DFT results

* amorphous Al2O3 surface bearing 7.2 OH groups per nm², reaction Hacac → acac* + H* (by O-H scission; Hacac = acetylacetone (enol)), 1.11 nm² surface unit cell: optB88-vdW//r²SCAN+rVV10 (remark: r2SCAN+rVV10 missed its lab check on barriers; a lower path may exist; one patch of a glass that a learned potential made; the slab has a lower form) reaction barrier from the adsorbed state 1.01 eV, ΔETS (vs. separated reactants) -0.52 eV
* Ga2O3 in the amorphous state, O atom (neighbours Ga at 1.85 Å (which has 4 O), Ga at 1.89 Å (4 O), Ga at 1.96 Å (5 O); 3.46 Å from the defect) at an O vacancy holding one H (charge 0; as H on metal; the missing O was bonded to 3 Ga; nearest metals Ga at 1.6 Å, Ga at 2.0 Å, Ga at 2.1 Å, Ga at 3.3 Å and Ga at 3.4 Å): r2SCAN meta-GGA (remark: not checked against measurements; a learned potential made the glass; this form is never the stable one in HSE06) isotropic component of the ¹⁷O hyperfine tensor -57.6 MHz, smallest-magnitude ¹⁷O A-tensor principal component -50.1 MHz, intermediate-magnitude ¹⁷O A-tensor principal component -50.3 MHz, ¹⁷O HFC tensor principal value of greatest magnitude -72.5 MHz
* free pair of neutral bromine and krypton atoms, most stable electronic state found within the spin-unrestricted approach: scalar-relativistic r²SCAN N↑ − N↓ at 2.2 Å separation 1, N↑ − N↓ at 2.4 Å separation 1, N↑ − N↓ at 2.6 Å separation 1, N↑ − N↓ at 2.8 Å separation 1, N↑ − N↓ at 3 Å separation 1
* a-In–Ga–Zn–O with cation ratio In:Ga:Zn = 2:1:1, O atom (bonded to 2 In, 1 Ga and 1 Zn; 3.95 Å from the defect) at interstitial H (charge -1; as H on metal; nearest metals Zn at 1.5 Å, Ga at 2.1 Å, In at 2.6 Å, In at 3.2 Å and Ga at 3.5 Å): r2SCAN meta-GGA (remark: such values missed their lab check; a learned potential made the glass; usually not the lowest form at this charge; the sign means little, as η is near 1) NQCC C_Q for ¹⁷O 0.93 MHz, electric field gradient asymmetry parameter 0.99